| compound | space group | method | result |
|---|---|---|---|
| Bi2Te3 | R-3m | r2SCAN with the gap of HSE06, with independent particles | film's extinction coefficient k at 193 nm 1.01; film's refractive index n at 193 nm 1.30 |
| vaesite (NiS$_2$) | - | r2SCAN with the gap of HSE06, with independent particles | film's extinction coefficient k at 193 nm 1.15; film's refractive index n at 193 nm 2.38 |
| Al$_4$BaIrSi$_2$ | P4/mmm | r2SCAN, with independent particles | film's extinction coefficient k at 193 nm 2.19; film's refractive index n at 193 nm 1.24; thickness for an optical density of 3 at 193 nm 51 nm |
| Ga$_2$Mg$_2$N$_4$Sr | P4/m | r2SCAN with the gap of HSE06, with independent particles | film's extinction coefficient k at 193 nm 1.15; film's refractive index n at 193 nm 2.33 |
| O$_5$Sb$_2$Ti | C2/c | r2SCAN+rVV10 with the gap of HSE06, with independent particles | film's extinction coefficient k at 193 nm 1.19; film's refractive index n at 193 nm 2.65 |
| Br$_4$Cl$_2$GeHf | P1 | r2SCAN with the gap of HSE06, with independent particles | film's extinction coefficient k at 193 nm 1.04; film's refractive index n at 193 nm 2.06 |
| Mg$_3$Se$_4$ | P$\bar{3}$m1 | r2SCAN+rVV10 with the gap of HSE06, with independent particles | film's extinction coefficient k at 193 nm 1.66; film's refractive index n at 193 nm 2.88 |
| Ga2Al3SeI9 | P1 | r2SCAN with the gap of HSE06, with independent particles | film's extinction coefficient k at 193 nm 1.24; film's refractive index n at 193 nm 2.21 |
| MnO$_5$Ti$_2$ | P$\bar{1}$ | r2SCAN+U with the gap of HSE06, with independent particles | film's extinction coefficient k at 193 nm 1.24; film's refractive index n at 193 nm 2.19 |
| Nd$_2$O$_6$W | P2$_1$2$_1$2$_1$ | r2SCAN+U with the gap of HSE06, with independent particles | film's extinction coefficient k at 193 nm 1.28; film's refractive index n at 193 nm 2.15 |
| Mn$_3$O$_6$Sc | P1 | r2SCAN with the gap of HSE06, with independent particles | film's extinction coefficient k at 193 nm 1.23; film's refractive index n at 193 nm 2.30 |
| monoclinic AlNbO$_4$ | - | r2SCAN with the gap of HSE06, with independent particles | film's extinction coefficient k at 193 nm 0.75; film's refractive index n at 193 nm 2.81 |
| Al$_5$Se$_8$ | F$\bar{4}$3m | r2SCAN+rVV10, with independent particles | film's extinction coefficient k at 193 nm 2.31; film's refractive index n at 193 nm 2.57; thickness for an optical density of 3 at 193 nm 44 nm |
| Cu$_3$O$_6$W | Ia$\bar{3}$ | r2SCAN+U with the gap of HSE06, with independent particles | film's extinction coefficient k at 193 nm 1.25; film's refractive index n at 193 nm 1.60 |
| Ga$_2$La$_3$Pd$_6$ | Im$\bar{3}$m | r2SCAN, with independent particles | film's extinction coefficient k at 193 nm 1.70; film's refractive index n at 193 nm 1.11 |
| As$_2$La$_8$O$_8$Se | C2/m | r2SCAN+rVV10 with the gap of HSE06, with independent particles | film's extinction coefficient k at 193 nm 1.22; film's refractive index n at 193 nm 2.05 |
| AuCl | P4$_2$/ncm | r2SCAN with the gap of HSE06, with independent particles | film's extinction coefficient k at 193 nm 1.41; film's refractive index n at 193 nm 1.90 |
| Cu2TaNbO6 | C2/m | r2SCAN+U with the gap of HSE06, with independent particles | film's extinction coefficient k at 193 nm 1.18; film's refractive index n at 193 nm 2.23 |
| In$_2$O$_5$Te | P$\bar{1}$ | r2SCAN+rVV10 with the gap of HSE06, with independent particles | film's extinction coefficient k at 193 nm 1.02; film's refractive index n at 193 nm 2.28 |